Calculated properties

According to r²SCAN+SOC, wolframite InTaO4 in P2/c (+1% uniaxial strain along [010], other dimensions held) has a calculated band gap of 4.20 eV.
At the hybrid DFT (HSE06) level, TaTlBa2O6 in Fm-3m shows a calculated band gap of 4.05 eV.
According to DFT (r2SCAN), Cu2TiAs2 in P-3m1 has a calculated band gap of 0.00 eV.
At the DFT (r2SCAN) level, GaAl2BAs4 in P3m1 (on the lattice of GaAl2BP4) shows a calculated band gap of 0.58 eV.
According to r²SCAN+D3(BJ)-ATM, ordered RbLiZn0.5Cd0.5Se2 in C222 has a calculated band gap of 2.31 eV.
According to DFT (r2SCAN), LaBa2SbO6 in C2/m (lattice parameters set to Ba2LaBiO6 values) has a calculated band gap of 4.40 eV.
According to LDA (VWN), AuNbTa2 in P4/mmm has a calculated band gap of 0.00 eV.
At the hybrid DFT (HSE06) level, Pt2PbSrBa2O6 in Cm (-1.6% biaxial strain parallel to (010)) shows a calculated band gap of 1.75 eV.
At the hybrid DFT (HSE06) level, Sr2SbCl in R-3m shows a calculated band gap of 1.60 eV.
Experiment gives ZnS (P63mc) a band gap of 3.84 eV (6H). According to DFT (r2SCAN), 6H-ZnS in P63mc has a calculated band gap of 2.73 eV.
Experiment gives unstrained PbLi2GeS4 (tetragonal, I-42m) a band gap of 2.41 eV. At the DFT (PBEsol) level, PbLi2GeS4 in I-42m (under uniaxial strain of -1.2% in the [001] direction) shows a calculated band gap of 2.13 eV.
At the hybrid DFT (HSE06) level, NiCo2Ru2 in P2/m (-2% biaxial strain parallel to (001)) shows a calculated band gap of 0.00 eV.